First-principles data

Cd2HgSTe2 in I-4m2, No. 119, neutral tellurium-on-cadmium antisite (Te(Cd)), 30-atom cell, from the pure elements by PBEsol → E_f 2.28 eV
Al7Co5Ni2 in C2/m, No. 12, neutral nickel-on-aluminum antisite (Ni(Al)) (next to 6 Al, 6 Co and 2 Ni), 28-atom cell, from the pure elements by PBEsol → E_f 1.34 eV
OSi10Sr10 in C2/m, No. 12, neutral interstitial nitrogen (N(i)), 42-atom cell, from the pure elements by HSE06 (remark: doubtful: it includes the strain energy of another functional's geometry) → E_f -0.92 eV
PtRhSi in F-43m, No. 216, neutral silicon vacancy (V(Si)), 48-atom cell, from the pure elements by HSE06 (remark: doubtful: it includes the strain energy of another functional's geometry) → E_f 5.27 eV
Al2CuZr in P4/mmm, No. 123, neutral zirconium-on-copper antisite (Zr(Cu)), 32-atom cell, from the pure elements by PET-OMAD-S (machine-learned potential) → E_f 0.59 eV
Br3Cl3Zr2 in P-62m, No. 189, neutral zirconium vacancy (V(Zr)), 24-atom cell, from the pure elements by rVV10 → E_f 1.09 eV
NiP2Si in P-4m2, No. 115, neutral phosphorus-on-nickel antisite (P(Ni)), 32-atom cell, from the pure elements by HSE06 (remark: doubtful: it includes the strain energy of another functional's geometry) → E_f 0.47 eV
STe3Zn4 in Amm2, No. 38, neutral sulfur vacancy (V(S)), 32-atom cell, from the pure elements by HSE06 → E_f 3.72 eV
Al3Au2Hf2RhZr in Amm2, No. 38, neutral interstitial hydrogen (H(i)), 36-atom cell, from the pure elements by HSE06 (remark: doubtful: it includes the strain energy of another functional's geometry) → E_f 0.07 eV
Al6AsP3Sb2 in Pm, No. 6, neutral arsenic-on-antimony antisite (As(Sb)) (site 1 of 2), 24-atom cell, from the pure elements by LDA (remark: doubtful: it includes the strain energy of another functional's geometry) → E_f -0.54 eV
Cd5Mg2S8Zn in Cm, No. 8, neutral interstitial hydrogen (H(i)), 32-atom cell, from the pure elements by PBEsol (remark: doubtful: it relaxed to a cell whose proportions differ from the given one's by over 8%) → E_f 1.94 eV
Ti5Cu2Al3 in P-1, neutral Ti-on-Al antisite (next to 3 Al, 1 Cu and 8 Ti), 30-atom cell, from the pure elements by r²SCAN → E_f 1.17 eV
Fe9O10 in P-1, No. 2, neutral iron self-interstitial (Fe(i)), 38-atom cell, Fe-rich by SCAN+rVV10 (remark: not the ground state; doubtful: it includes the strain energy of another functional's geometry) → E_f 1.03 eV
Mg14NbBi in P-6m2, neutral Mg vacancy (next to 12 Mg), 48-atom cell, from the pure elements by PET-OMat-S (machine-learned potential) → E_f 0.63 eV
Cd3Se7Zn4 in R3, No. 146, neutral zinc vacancy (V(Zn)) (site 2 of 2), 42-atom cell, from the pure elements by HSE06 (remark: doubtful: it includes the strain energy of another functional's geometry) → E_f 4.55 eV
MnO7Si2Sr2 in P-421m, No. 113, neutral oxygen vacancy (V(O)) (site 1 of 3), 48-atom cell, from the pure elements by HSE06 (remark: doubtful: it includes the strain energy of another functional's geometry) → E_f 5.57 eV